Simulation summary

Compound; Case; Functional; Remark; Result
hydroxylated monoclinic HfO2(-111), with 2.3 terminal OH and 2.3 bridging OH per nm²; C atom (bonded to 2 C and S) of intact adsorbed PhSH, coverage 0.76 per nm²; r²SCAN on r²SCAN+rVV10 geometries; -; "atoms-in-molecules (AIM) charge on C in the ground state -0.27 e; q_Bader(C) with the core hole (hole charge included) -1.24 e; screening electrons gained by the adsorbate with the core hole (Bader count, which overstates charge transfer) 0.14"
clean surface of InGaZnO4 in the amorphous phase; "C atom (bonded to 3 H and N; C-N 1.48 Å) of intact adsorbed (3-dimethylaminopropyl)dimethylindium, adsorbed at a surface density of 0.86 × 10¹⁴ per cm²"; r²SCAN on r²SCAN+rVV10 geometries; "one small patch, and a learned potential made the glass; partly dissociated, with a bond stretched by over 18%; at best metastable, as a reacted form is lower"; "atoms-in-molecules (AIM) charge on C in the ground state 0.26 e; q_Bader(C) with the core hole (hole charge included) -0.79 e; screening electrons gained by the adsorbate with the core hole (Bader count, which overstates charge transfer) 0.11"
amorphous SiO2 with 4.1 OH per nm²; "C atom (in C3H10N, which has no bond to the surface; bonded to 3 H and N; one of 3 alike) of reacted NMe3 (turned into C3H10N (with H from the slab, with no bond to the surface)), coverage 0.69 per nm²"; r²SCAN on r²SCAN+rVV10 geometries; "one small patch, and a learned potential made the glass; the surface is metastable, as it has a lower form; other products may be lower"; "atoms-in-molecules (AIM) charge on C in the ground state 0.24 e; q_Bader(C) with the core hole (hole charge included) -0.79 e; screening electrons gained by the adsorbate with the core hole (Bader count, which overstates charge transfer) 0.07; spread of the C 1s initial-state shifts across like atoms (highest minus lowest) 0.26 eV"
hydroxylated (0001) surface of α-Al2O3 with a bridging OH density of 15.3 nm⁻²; "C atom (bonded to 2 H, C and Al; one of 3 alike) of intact adsorbed AlEt3, adsorbed at a surface density of 0.73 × 10¹⁴ per cm²"; r²SCAN on r²SCAN+rVV10 geometries; -; "atoms-in-molecules (AIM) charge on C in the ground state -0.63 e; q_Bader(C) with the core hole (hole charge included) -1.31 e; screening electrons gained by the adsorbate with the core hole (Bader count, which overstates charge transfer) 0.09; spread of the C 1s initial-state shifts across like atoms (highest minus lowest) 0.14 eV"